When the (100) surface of BaCu2GaS4 (space group I-42m) (12.7 Å film) is calculated with PBEsol, the electron work function is 5.2 eV. When a neutral Co-on-Ti antisite in Ti2CoNi2Si4 (space group P-3m1) (36-atom cell) is calculated with r2SCAN, the average nearest-neighbor outward relaxation at the defect site is -0.050 angstrom and the largest displacement magnitude among host-lattice atoms is 0.091 angstrom. We ran LDA on Ti3Pd4In2 (space group P-3m1) and found that its DOS within ~0.2 eV of E_F is 0.918 states/eV per atom and its maximum local spin moment is 0.000 Bohr magnetons. When a substitutional Ru impurity at the Fe site in Fe2PtNi5 (space group Cmmm) (with 25% ruthenium) is calculated with r2SCAN, the DOS within ~0.4 eV of E_F is 0.631 states/eV per atom, the spin polarization near E_F is -52.89 %, the net magnetic moment of the simulation cell (spin only) is 19.7 Bohr magnetons and the maximum local spin moment is 3.387 Bohr magnetons. When the (11-20) ordered Hf2In0.5Ga0.5N surface (space group P-6m2) (film thickness 6.4 Å) is calculated with HISS, the calculated band gap is 0.0 eV. We ran r²SCAN+D3(BJ)-ATM on a substitutional Lu impurity at the Nb site (site 2 of 2) in NbSe2 (space group P6_3/mmc) (site fraction 1/12) and found that its DOS within ~0.4 eV of E_F is 0.569 states/eV per atom. We ran HSE06 on a neutral H self-interstitial in RbHS (space group Cmcm) (relative to the pure elements, supercell of 24 atoms) (remark: doubtful: it includes the strain energy of another functional's geometry) and found that its energy of formation is 1.9 eV. When CdSiPAs (space group Cc) is calculated with HSE06, the calculated min. direct gap is 1.833 eV and the reciprocal of the direction-averaged inverse hole effective mass is 0.232 m₀. We ran PBEsol on CsRbK2Na4Se4 (space group I4mm) and found that its mean atomic volume is 30 Å³ per atom. When the (001) K2IrBr6 surface (space group C2/m) (film thickness 11.9 Å) is calculated with r2SCAN, the DOS within ~0.2 eV of E_F is 0.466 states/eV per atom, the spin polarization near E_F is -86.18 % and the maximum local spin moment is 0.584 Bohr magnetons. We ran WC on Ni3Zn4 (space group P63/m) and found that its DOS within ~0.4 eV of E_F is 0.574 states/eV per atom. We ran r²SCAN+rVV10 on a neutral Co vacancy (7-fold site) in V4Co5Sb5 (space group I-4) (28-atom cell, from the pure elements) (remark: doubtful: it includes the strain energy of another functional's geometry) and found that its energy of formation is 1.7 eV.